Computed values

- Sc₂AuAlC (space group P4/mmm): r²SCAN Drude plasma energy ħΩ_p 4.55 eV, Fermi-surface rms average of v_F 4.89 ×10⁵ m/s, ρ_0λ product 12.6 ×10⁻¹⁶ Ω m², lowest plasma frequency ω_p 4.52 eV, largest intraband plasma frequency 4.60 eV, product of resistivity and electron mean free path along the most favourable axis 11.3 ×10⁻¹⁶ Ω m²
- Ca₈PdZn₂ (space group C2/m): r²SCAN Drude plasma energy ħΩ_p 2.71 eV, Fermi-surface rms average of v_F 2.87 ×10⁵ m/s, ρ_0λ product 21.4 ×10⁻¹⁶ Ω m², lowest plasma frequency ω_p 2.52 eV, largest intraband plasma frequency 2.88 eV, product of resistivity and electron mean free path along the most favourable axis 18.3 ×10⁻¹⁶ Ω m²
- NaYbSe₂ (space group P6₃/mmc): r2SCAN+rVV10 Drude plasma energy ħΩ_p 1.33 eV, Fermi-surface rms average of v_F 1.42 ×10⁵ m/s, ρ_0λ product 58.2 ×10⁻¹⁶ Ω m², lowest plasma frequency ω_p 0.59 eV, largest intraband plasma frequency 1.58 eV, product of resistivity and electron mean free path along the most favourable axis 43.5 ×10⁻¹⁶ Ω m²
- V₄GaPN₂ (space group P6̄m2): r²SCAN Drude plasma energy ħΩ_p 2.89 eV, Fermi-surface rms average of v_F 2.39 ×10⁵ m/s, ρ_0λ product 15.6 ×10⁻¹⁶ Ω m², lowest plasma frequency ω_p 1.56 eV, largest intraband plasma frequency 3.36 eV, product of resistivity and electron mean free path along the most favourable axis 11.6 ×10⁻¹⁶ Ω m²
- Ni₂RuPtAl₄ (space group R3̄m): r²SCAN Drude plasma energy ħΩ_p 5.05 eV, Fermi-surface rms average of v_F 4.37 ×10⁵ m/s, ρ_0λ product 11.2 ×10⁻¹⁶ Ω m², lowest plasma frequency ω_p 4.71 eV, largest intraband plasma frequency 5.21 eV, product of resistivity and electron mean free path along the most favourable axis 10.1 ×10⁻¹⁶ Ω m²
- D019 Co₃Pt: r²SCAN Drude plasma energy ħΩ_p 5.69 eV, Fermi-surface rms average of v_F 5.59 ×10⁵ m/s, ρ_0λ product 11.4 ×10⁻¹⁶ Ω m², lowest plasma frequency ω_p 5.38 eV, largest intraband plasma frequency 6.27 eV, product of resistivity and electron mean free path along the most favourable axis 9.07 ×10⁻¹⁶ Ω m²
- Co₃Si (space group P6₃/mmc): r²SCAN Drude plasma energy ħΩ_p 4.81 eV, Fermi-surface rms average of v_F 4.30 ×10⁵ m/s, ρ_0λ product 11.7 ×10⁻¹⁶ Ω m², lowest plasma frequency ω_p 4.06 eV, largest intraband plasma frequency 6.03 eV, product of resistivity and electron mean free path along the most favourable axis 8.14 ×10⁻¹⁶ Ω m²
- Sc2Pd4ZnSn (space group R-3m): r²SCAN Drude plasma energy ħΩ_p 4.28 eV, Fermi-surface rms average of v_F 5.82 ×10⁵ m/s, ρ_0λ product 16.3 ×10⁻¹⁶ Ω m², lowest plasma frequency ω_p 3.52 eV, largest intraband plasma frequency 4.61 eV, product of resistivity and electron mean free path along the most favourable axis 14.1 ×10⁻¹⁶ Ω m²
- Sc₂Zn₅Ga (space group Cmcm): r²SCAN Drude plasma energy ħΩ_p 3.51 eV, Fermi-surface rms average of v_F 4.09 ×10⁵ m/s, ρ_0λ product 17.6 ×10⁻¹⁶ Ω m², lowest plasma frequency ω_p 3.11 eV, largest intraband plasma frequency 4.10 eV, product of resistivity and electron mean free path along the most favourable axis 13.5 ×10⁻¹⁶ Ω m²
- SrIn₄Ga₂ (space group Cmmm): r²SCAN Drude plasma energy ħΩ_p 5.69 eV, Fermi-surface rms average of v_F 8.28 ×10⁵ m/s, ρ_0λ product 13.6 ×10⁻¹⁶ Ω m², lowest plasma frequency ω_p 5.02 eV, largest intraband plasma frequency 6.05 eV, product of resistivity and electron mean free path along the most favourable axis 12.0 ×10⁻¹⁶ Ω m²
- Sc₅Al₂Te₂ (space group Cmce): r²SCAN Drude plasma energy ħΩ_p 1.73 eV, Fermi-surface rms average of v_F 1.77 ×10⁵ m/s, ρ_0λ product 31.5 ×10⁻¹⁶ Ω m², lowest plasma frequency ω_p 1.38 eV, largest intraband plasma frequency 1.92 eV, product of resistivity and electron mean free path along the most favourable axis 25.5 ×10⁻¹⁶ Ω m²
- Bi6AuO12 (space group R-3): r²SCAN Drude plasma energy ħΩ_p 0.79 eV, Fermi-surface rms average of v_F 0.96 ×10⁵ m/s, ρ_0λ product 82.0 ×10⁻¹⁶ Ω m², lowest plasma frequency ω_p 0.76 eV, largest intraband plasma frequency 0.81 eV, product of resistivity and electron mean free path along the most favourable axis 79.4 ×10⁻¹⁶ Ω m²
- Hf₂NbAu (space group P4/mmm): r²SCAN Drude plasma energy ħΩ_p 5.36 eV, Fermi-surface rms average of v_F 4.94 ×10⁵ m/s, ρ_0λ product 8.74 ×10⁻¹⁶ Ω m², lowest plasma frequency ω_p 4.50 eV, largest intraband plasma frequency 5.75 eV, product of resistivity and electron mean free path along the most favourable axis 7.69 ×10⁻¹⁶ Ω m²
- Ca5Ag4 (space group P21/c): r²SCAN Drude plasma energy ħΩ_p 3.12 eV, Fermi-surface rms average of v_F 4.35 ×10⁵ m/s, ρ_0λ product 23.5 ×10⁻¹⁶ Ω m², lowest plasma frequency ω_p 2.96 eV, largest intraband plasma frequency 3.25 eV, product of resistivity and electron mean free path along the most favourable axis 22.5 ×10⁻¹⁶ Ω m²
- NbO₂ (space group P2/c): r²SCAN Drude plasma energy ħΩ_p 1.53 eV, Fermi-surface rms average of v_F 2.56 ×10⁵ m/s, ρ_0λ product 55.9 ×10⁻¹⁶ Ω m², lowest plasma frequency ω_p 1.27 eV, largest intraband plasma frequency 1.88 eV, product of resistivity and electron mean free path along the most favourable axis 38.8 ×10⁻¹⁶ Ω m²
- CaScNi₁₀ (space group Pmmm): r²SCAN Drude plasma energy ħΩ_p 4.04 eV, Fermi-surface rms average of v_F 3.24 ×10⁵ m/s, ρ_0λ product 11.7 ×10⁻¹⁶ Ω m², lowest plasma frequency ω_p 3.66 eV, largest intraband plasma frequency 4.47 eV, product of resistivity and electron mean free path along the most favourable axis 9.22 ×10⁻¹⁶ Ω m²
- Sr2Pd3Ga (space group P63/mmc): r²SCAN Drude plasma energy ħΩ_p 3.99 eV, Fermi-surface rms average of v_F 5.01 ×10⁵ m/s, ρ_0λ product 17.0 ×10⁻¹⁶ Ω m², lowest plasma frequency ω_p 3.35 eV, largest intraband plasma frequency 5.04 eV, product of resistivity and electron mean free path along the most favourable axis 12.3 ×10⁻¹⁶ Ω m²
- Mg₃Ni₂RhIn₃ (space group P6̄2m): r²SCAN Drude plasma energy ħΩ_p 4.62 eV, Fermi-surface rms average of v_F 5.58 ×10⁵ m/s, ρ_0λ product 14.0 ×10⁻¹⁶ Ω m², lowest plasma frequency ω_p 4.59 eV, largest intraband plasma frequency 4.64 eV, product of resistivity and electron mean free path along the most favourable axis 11.4 ×10⁻¹⁶ Ω m²
- BaIrInGe (space group P4/nmm): r²SCAN Drude plasma energy ħΩ_p 4.63 eV, Fermi-surface rms average of v_F 9.52 ×10⁵ m/s, ρ_0λ product 23.8 ×10⁻¹⁶ Ω m², lowest plasma frequency ω_p 1.26 eV, largest intraband plasma frequency 5.59 eV, product of resistivity and electron mean free path along the most favourable axis 16.6 ×10⁻¹⁶ Ω m²
- SrLa₂AlN (space group P4/mmm): r2SCAN+rVV10 Drude plasma energy ħΩ_p 2.13 eV, Fermi-surface rms average of v_F 2.92 ×10⁵ m/s, ρ_0λ product 33.4 ×10⁻¹⁶ Ω m², lowest plasma frequency ω_p 2.11 eV, largest intraband plasma frequency 2.18 eV, product of resistivity and electron mean free path along the most favourable axis 32.0 ×10⁻¹⁶ Ω m²
- LaCoSb (space group Cmcm): r²SCAN Drude plasma energy ħΩ_p 1.63 eV, Fermi-surface rms average of v_F 1.91 ×10⁵ m/s, ρ_0λ product 39.8 ×10⁻¹⁶ Ω m², lowest plasma frequency ω_p 1.43 eV, largest intraband plasma frequency 1.83 eV, product of resistivity and electron mean free path along the most favourable axis 33.4 ×10⁻¹⁶ Ω m²
- V₆RhSi (space group Pm3̄): r²SCAN Drude plasma energy ħΩ_p 3.03 eV, Fermi-surface rms average of v_F 1.97 ×10⁵ m/s, ρ_0λ product 11.9 ×10⁻¹⁶ Ω m²
- Mg2Pd2Pt4P (space group I4/mmm): r²SCAN Drude plasma energy ħΩ_p 3.89 eV, Fermi-surface rms average of v_F 4.67 ×10⁵ m/s, ρ_0λ product 17.1 ×10⁻¹⁶ Ω m², lowest plasma frequency ω_p 3.85 eV, largest intraband plasma frequency 3.98 eV, product of resistivity and electron mean free path along the most favourable axis 16.7 ×10⁻¹⁶ Ω m²
- BaScP (space group P4/nmm): r2SCAN+rVV10 Drude plasma energy ħΩ_p 1.65 eV, Fermi-surface rms average of v_F 2.30 ×10⁵ m/s, ρ_0λ product 47.5 ×10⁻¹⁶ Ω m², lowest plasma frequency ω_p 1.50 eV, largest intraband plasma frequency 1.93 eV, product of resistivity and electron mean free path along the most favourable axis 36.5 ×10⁻¹⁶ Ω m²